Computed values

Compound & Symmetry & System & Functional & Remark & Result & measured \\
\hline
Lu$_{2}$AsTe & P6$_{3}$/mmc & on the lattice of Sc2AsTe & MACE-MPA-0 (machine-learned potential) & - & Hill shear modulus 55.95 GPa; modulus of elasticity (Hill average) 144.1 GPa; elastic constant C$_{11}$ 167.3 GPa; elastic constant C$_{12}$ 69.42 GPa; elastic constant C$_{13}$ 95.00 GPa; elastic constant C$_{33}$ 166.0 GPa & - \\
Cr$_{3}$Ni$_{5}$ & Cmmm & - & MEAM (force field) & without LO-TO splitting & highest phonon wavenumber at q = 0 (without LO–TO splitting) 260 cm-1 & - \\
CrCl2 & Cmc21 & - & DFT (r2SCAN) & not the ground state & maximum local spin moment 3.498 Bohr magnetons & CrCl2 (Pnnm): ordered moment 3.68 μB (for Cr, 4.2 K) \\
Ba4Pt2AuZn & P-6m2 & +2.4% biaxial strain in the (11-20) plane, other dimensions held & DFT-PBEsol & - & D(E) averaged from about 0.2 eV below to about 0.2 eV above E$_{F}$ 0.720 states/eV per atom & - \\
VWS4 & C2/m & - & rVV10 & - & average distance from the W site to its 6 nearest neighbors 2.425 Å & - \\
As2SO2 & C2 & +4.5% biaxial strain in the (001) plane, other dimensions held & HSE06+D3 & - & theoretical band gap E$_{g}$ 3.61 eV & - \\
boron tribromide (BBr$_{3}$) & P6$_{3}$/m & at 8 GPa & B3LYP & - & theoretical E$_{g}$^dir 4.678 eV & - \\
SnGeSSe & P2$_{1}$/m & -1% biaxial strain in the (001) plane & r²SCAN+rVV10 & - & energy difference ΔE with respect to the unstrained lattice 1.560 meV/atom; avg. in-plane stress (+ = tension) -0.943 GPa & - \\